The (111) surface of diamond-cubic Ge [Fd-3m] (16.6 Å film, hydrogen-capped) was studied in GGA-PBE, where its z_max − z_min of the non-H nuclei in the slab equals 14.01 Å and its closest contact distance among atoms other than hydrogen equals 2.482 Å.
Within GGA-PBEsol, a (11-20)-oriented hexagonal diamond Si surface [P63/mmc, #194] (H-terminated 7.7 Å slab) is found to have a z_max − z_min of the non-H nuclei in the slab of 5.705 Å and a closest contact distance among atoms other than hydrogen of 2.343 Å.
Within GGA-PBEsol, the (100) surface of SiGe [I-4m2] (7.9 Å film, hydrogen-capped) is found to have a z_max − z_min of the non-H nuclei in the slab of 5.896 Å and a closest contact distance among atoms other than hydrogen of 2.349 Å.
Within GGA-PBE, a (10-10)-oriented 2H-SiC surface (H-terminated 13.4 Å slab) is found to have a z_max − z_min of the non-H nuclei in the slab of 11.55 Å and a closest contact distance among atoms other than hydrogen of 1.881 Å.